Computed values

compound & symmetry & case & functional & remark & result \\
\hline
2H-MoS2 & P63/mmc & N on S's site next to Nb on Mo's site, 2H polytype, at the measured lattice, charge -1, Cs symmetry, local vibrational mode: the 2nd highest of 4 & r²SCAN & - & kinetic energy distribution (KED) fraction for the N atom in the defect 0.92; mode KE fraction on one Nb (2.03 Å from defect N) 0.03; polar angle θ of the displacement relative to c (defect N) 87 ° \\
cubic diamond (C) & - & H–C defect pair (H$_{\mathrm{i}}$–C$_{\mathrm{i}}$), charge 0, Cs symmetry, local vibrational mode: the 3rd highest of 7, a bend or wag of H across its bond to C & r²SCAN & - & kinetic energy distribution (KED) fraction for the H atom in the defect 0.67; kinetic energy distribution (KED) fraction for the C atom in the defect 0.15; modal kinetic energy fraction (one C at 1.31 Å from the defect C) 0.13; fractional contribution to the mode kinetic energy from a C atom in the neighbourhood of the defect 0.02; tilt of the defect H atom's oscillation direction away from ⟨100⟩ 7 ° \\
4H-SiC & P63mc & Mg on Si's site, 4H polytype, charge -1, nearly C3v symmetry, local vibrational mode: the 2nd highest of 4, mostly of atoms other than the defect's Mg, in a phonon gap & r²SCAN & - & mode KE fraction on one C (2.07 Å from defect Mg) 0.56; kinetic energy distribution (KED) fraction for the Mg atom in the defect 0.06; mode KE fraction on one C (2.09 Å from defect Mg) 0.02 \\
wurtzite AlN & P63mc & interstitial N next to interstitial N, charge 0, C1 symmetry, local vibrational mode: the highest of 3, mainly a stretch of N-N & r²SCAN & - & KE(N)/KE(mode) for one of the defect's two N atoms 0.50; proportion of the vibrational mode's kinetic energy carried by the other atom of the defect's N pair 0.49; polar angle θ of the displacement relative to c (one N of the two in the defect) 38 ° \\
hexagonal La2O3 & P-3m1 & interstitial H next to interstitial O, charge +1, at a 6-fold site of O, C1 symmetry, local vibrational mode: the 4th highest of 4, a bend or wag of H across its bond to O & r²SCAN & may lie within the host's longitudinal optical band & kinetic energy distribution (KED) fraction for the H atom in the defect 0.55; fractional contribution to the mode kinetic energy from an O atom in the neighbourhood of the defect 0.06; mode kinetic energy fraction on O at 0.97 Å from the defect's H 0.05; polar angle θ of the displacement relative to c (defect H) 49 ° \\
zinc-blende AlAs & - & O–C defect pair (O$_{\mathrm{As}}$–C$_{\mathrm{As}}$), charge 0, Cs symmetry, local vibrational mode: the highest of 12 found about its light atoms, mainly a stretch of Al-C & r²SCAN & further local modes may be missing & kinetic energy distribution (KED) fraction for the C atom in the defect 0.80; mode kinetic energy fraction on Al at 1.95 Å from the defect's C 0.17; tilt of the defect C atom's oscillation direction away from ⟨111⟩ 27 ° \\
zinc-blende InP & F-43m & N on P's site next to a vacancy of P, charge -1, C1 symmetry, local vibrational mode: the 3rd highest of 3 & r²SCAN & - & kinetic energy distribution (KED) fraction for the N atom in the defect 0.91; tilt of the defect N atom's oscillation direction away from ⟨111⟩ 7 ° \\
rutile SnO2 & P42/mnm & F on O's site next to N on O's site, charge 0, C2v symmetry, local vibrational mode: the 2nd highest of 3 & r²SCAN & may lie within the host's longitudinal optical band & kinetic energy distribution (KED) fraction for the N atom in the defect 0.83; greater of the fractional contributions to the mode kinetic energy from the 2 Sn neighbours 1.99 Å away from the N of the defect 0.02; lesser of the fractional contributions to the mode kinetic energy from the 2 Sn neighbours 1.99 Å away from the N of the defect 0.02; polar angle θ of the displacement relative to c (defect N) 1 ° \\
diamond-cubic Ge & - & Li at an interstitial site, at the measured lattice, charge +1, Td symmetry, local vibrational mode: the only one, 3-fold degenerate & r²SCAN & - & kinetic energy distribution (KED) fraction for the Li atom in the defect 0.80; mode KE fraction on one Ge at 2.53 Å from defect Li (max. of 3 values) 0.04; fraction of the mode's kinetic energy on a Ge atom 2.53 Å from the defect's Li atom (2nd largest fraction among 3 such atoms) 0.04; kinetic energy fraction of the mode localised on the 3rd largest contributor of the 3 Ge neighbours at 2.53 Å from the defect Li 0.04; mode KE fraction on one Ge (2.54 Å from defect Li) 0.04 \\
zinc-blende GaP & F-43m & Mg on Ga's site next to O on P's site, charge 0, C3v symmetry, local vibrational mode: the highest of 2, shared by the defect's Mg and O & r²SCAN & the cell may be too small; may lie within the host's longitudinal optical band & kinetic energy distribution (KED) fraction for the O atom in the defect 0.53; kinetic energy distribution (KED) fraction for the Mg atom in the defect 0.18; tilt of the defect O atom's oscillation direction away from ⟨111⟩ 0 ° \\
wurtzite GaN & P63mc & Sn on Ga's site next to interstitial F, charge 0, Cs symmetry, local vibrational mode: the 4th highest of 6, mainly a stretch of Sn-F, in a phonon gap & r²SCAN & - & kinetic energy distribution (KED) fraction for the F atom in the defect 0.67; mode kinetic energy fraction on N at 2.29 Å from the defect's F 0.05; mode kinetic energy fraction on N at 2.30 Å from the defect's F 0.04; mode KE fraction on one Sn (2.04 Å from defect F) 0.04; mode kinetic energy fraction on N at 2.35 Å from the defect's F 0.04; mode kinetic energy fraction on N at 2.42 Å from the defect's F 0.03 \\
c-In$_{2}$O$_{3}$ & - & Si–Ge defect pair (Si$_{\mathrm{In}}$–Ge$_{\mathrm{In}}$), charge +2, C1 symmetry, local vibrational mode: the highest of 5 found about its light atoms, mainly a stretch of O-Si & r²SCAN & - & mode kinetic energy fraction on O at 1.67 Å from the defect's Si 0.67; kinetic energy distribution (KED) fraction for the Si atom in the defect 0.25; mode kinetic energy fraction on O at 1.69 Å from the defect's Si 0.04; tilt of the defect Si atom's oscillation direction away from ⟨111⟩ 20 ° \\
MgO & Fm-3m & B on Mg's site next to B on Mg's site, charge -1, C2v symmetry, local vibrational mode: the 2nd highest of 5, shared by the defect's B and B & r²SCAN & - & KE(B)/KE(mode) for one of the defect's two B atoms 0.34; proportion of the vibrational mode's kinetic energy carried by the other atom of the defect's B pair 0.33; fraction of the mode's kinetic energy on an O atom 1.45 Å from the defect's B (larger fraction of 2 such atoms) 0.14; fractional contribution to the mode's kinetic energy from the smaller contributor of 2 oxygen atoms 1.45 Å from the defect's boron 0.13; displacement angle θ relative to ⟨100⟩ (one B of the two in the defect) 1 ° \\
ZrSiO4 & I41/amd & vacancy of Zr next to interstitial H, charge -1, C1 symmetry, local vibrational mode: the 2nd highest of 3, mainly a stretch of Si-O, in a phonon gap & r²SCAN & - & kinetic energy distribution (KED) fraction for the O atom in the defect 0.58; mode KE fraction on one Si (1.71 Å from defect O) 0.27; fraction of the mode's kinetic energy on one O atom 1.49 Å from the defect O atom 0.07; polar angle θ of the displacement relative to c (defect O) 57 ° \\
CuAu-type In$_{0.5}$Ga$_{0.5}$As & - & Zn–Si defect pair (Zn$_{\mathrm{Ga}}$–Si$_{\mathrm{In}}$), In and Ga in alternate (001) planes (the real alloy is mostly random), charge 0, C1 symmetry, local vibrational mode: the 2nd highest of 3 & r²SCAN & - & kinetic energy distribution (KED) fraction for the Si atom in the defect 0.82; mode kinetic energy fraction on As at 2.43 Å from the defect's Si 0.07; mode kinetic energy fraction on As at 2.42 Å from the defect's Si 0.06; polar angle θ of the displacement relative to c (defect Si) 71 ° \\
cubic AsB & F$\bar{4}$3m & H–Si defect pair (H$_{\mathrm{i}}$–Si$_{\mathrm{As}}$), charge 0, Cs symmetry, local vibrational mode: the 9th highest of 9, in a phonon gap & r²SCAN & - & modal KE fraction (nearby As, 3rd highest value of 3) 0.03; tilt of the defect Si atom's oscillation direction away from ⟨110⟩ 7 ° \\
alpha-Al$_{2}$O$_{3}$ & R$\bar{3}$c & Ca–C defect pair (Ca$_{\mathrm{Al}}$–C$_{\mathrm{Al}}$), charge -3, C1 symmetry, local vibrational mode: the only one found about its light atoms & r²SCAN & - & kinetic energy distribution (KED) fraction for the C atom in the defect 0.55; mode kinetic energy fraction on O at 1.41 Å from the defect's C 0.34; mode kinetic energy fraction on O at 1.48 Å from the defect's C 0.05; polar angle θ of the displacement relative to c (defect C) 55 ° \\
wurtzite OZn & - & vacancy–Si defect pair (V$_{\mathrm{Zn}}$–Si$_{\mathrm{Zn}}$), charge 0, C1 symmetry, local vibrational mode: the 2nd highest of 5 found about its light atoms, mainly a stretch of O-Si & r²SCAN & further local modes may be missing & kinetic energy distribution (KED) fraction for the Si atom in the defect 0.44; fractional contribution to the mode's kinetic energy from the largest contributor of 3 oxygen atoms 1.67 Å from the defect's silicon 0.38; proportion of the vibrational mode's kinetic energy carried by an O neighbour 1.67 Å away from the Si of the defect (2nd greatest share of 3 such neighbours) 0.11; KE(O)/KE(mode) for O at 1.67 Å from defect Si (3rd highest ratio of 3 such atoms) 0.03; polar angle θ of the displacement relative to c (defect Si) 52 ° \\